Computed values

| Formula | Method | Remark | Dissociation energy at 0 K [eV] |
|---|---|---|---|
| dissociation of WO2I2⁻ into WOI2⁻ and O in the gas phase | ωB97M-V//ωB97X-D3(BJ) | not checked against measurements | 7.22 |